DFT results

hybrid DFT (HSE06) gives Mn on Ga's site next to interstitial H in wurtzite GaN in P63mc (charge +1, spin 2, about Cs symmetry, nucleus: Mn with 4 N at 1.89 to 2.43 Å, 1 H at 1.94 Å and 2 Ga at 2.72 Å, part of the defect and with the most spin) (remark: not checked against measurements) an e²Qq/h (⁵⁵Mn) of -77.8 MHz and a quadrupole asymmetry parameter of 0.53.